- magnesium lead oxide (MgPbO2), isolated sheet, under an in-plane biaxial strain of -3%: GGA-PBEsol (remark: doubtful) ionization potential 3.85 eV
- SnGeSeTe, isolated sheet, +1.6% in-plane uniaxial strain perpendicular to the shortest lattice vector: rSCAN (remark: doubtful) ionization potential 4.02 eV